crystal & space group & system & theory & remark & result \\
\hline
CuAuSn(001) surface & I4/mmm & film 6.4 angstroms in thickness & PBEsol & - & calculated band gap 0.00 eV \\
IrCoGeSi(100) surface & P21 & film 18.8 angstroms in thickness & PBEsol & - & E_vac − EF 4.71 eV \\
WGeSi & Cmcm & (010) surface, 8.1 Å film & PBE & - & E_surf 1.78 J m⁻² \\
CoPt2Si6 & Immm & - & r2SCAN & - & mean density of states in a window of roughly ±0.4 eV centred on EF 0.156 states/eV per atom \\
SiGe5N8 & Pm & neutral Si-on-Ge antisite (site 1 of 5), 28-atom cell, from the pure elements & SCAN & doubtful: it includes the strain energy of another functional's geometry & E_form -2.85 eV \\
Sn2SSe3 & Pc & 2D sheet, layer count 1 & PET-OMat-S+D3(BJ) (machine-learned potential) & - & formation energy from the elements -0.33 eV atom⁻¹ \\
MoRu3(0001) surface & P63/mmc & film 6.5 angstroms in thickness & PET-MAD-S 1.6 (machine-learned potential) & - & E_surf 2.68 J m⁻² \\
Zr2PbSi(100) surface & Pmn21 & film 4.0 angstroms in thickness & PBE & - & average nearest-neighbor distance 2.772 angstrom; slab thickness d between the centres of the outermost atoms 3.639 angstrom; shortest interatomic distance 2.723 angstrom \\
Sn2SiGeO8 & Immm & - & SevenNet-l3i5 (machine-learned potential) & - & mean atomic volume 10.6 Å^3/atom \\
Cu2In2STeSe2 & C2 & - & HSE06 & doubtful: it includes the strain energy of another functional's geometry & enthalpy of mixing ΔH_mix from the C2 end members Cu2In2SSe3 and Cu2In2STe3 5.330 meV/atom \\
Si6C5Ge & Pmm2 & aluminum atom occupying a silicon lattice site (Al_Si) (site 3 of 4), 1/24 substitution & WC & - & mean density of states in a window of roughly ±0.4 eV centred on EF 0.055 states/eV per atom \\
WMoSi4 & Cmmm & neutral tungsten vacancy defect (Vac_W), 48-atom host supercell & LDA & - & avg. 1NN radial relaxation around the defect (+ outward, − inward) -0.054 angstrom; largest host-atom relaxation distance 0.070 angstrom \\
Tl2ClBr(11-20) surface & R-3m & film 9.1 angstroms in thickness & PBE & - & E_vac − E_CBM 2.52 eV \\
InN (indium mononitride) & - & tin atom occupying an indium lattice site (Sn_In), 12.5% Sn doping & PBE & - & unit-cell parameter a 3.575 angstrom; cell parameter along the c axis 5.814 angstrom; mean dopant–neighbour distance over the 4 closest atoms 2.130 angstrom; atomic volume change ΔΩ/Ω0 0.758 % \\
PtTe(10-11) surface & R-3m & film 6.8 angstroms in thickness & PBEsol & - & mean density of states in a window of roughly ±0.2 eV centred on EF 0.453 states/eV per atom \\
Al4AsSb2P & Pm & neutral As-on-P antisite, 32-atom cell, from the pure elements & PET-OMAD-S (machine-learned potential) & - & E_form 0.10 eV \\